DFT results

* ThAg₂Rb₂Se₄ [C2/m]: r²SCAN+rVV10 shortest Ag–Se distance 2.67 Å, shortest Th–Se distance 2.92 Å, shortest Rb–Se distance 3.44 Å
* Ta₄C₂N [R3̄m]: r2SCAN shortest Ta–C distance 2.16 Å, shortest Ta–N distance 2.27 Å
* Ga₄CaSr [Immm]: r2SCAN NN Ga–Ga separation 2.46 Å, shortest Ca–Ga distance 3.37 Å, shortest Sr–Ga distance 3.38 Å
* SrRbAsCl₆ [P312]: r²SCAN+rVV10 shortest As–Cl distance 2.51 Å, shortest Sr–Cl distance 2.87 Å, shortest Rb–Cl distance 3.24 Å
* CrV₂Si [Ama2]: r2SCAN shortest V–Cr distance 2.30 Å, NN V–V separation 2.30 Å, shortest Cr–Si distance 2.57 Å
* MnCoRbCl₆ [P1]: r²SCAN+U+rVV10 shortest Mn–Cl distance 2.31 Å, shortest Co–Cl distance 2.36 Å, shortest Rb–Cl distance 3.22 Å
* In₆Pd₄Ca [P6̄m2]: r2SCAN shortest Pd–In distance 2.72 Å, shortest Ca–In distance 3.41 Å
* RhYGe₃ [P2/m]: r2SCAN shortest Rh–Ge distance 2.38 Å, shortest Y–Ge distance 3.14 Å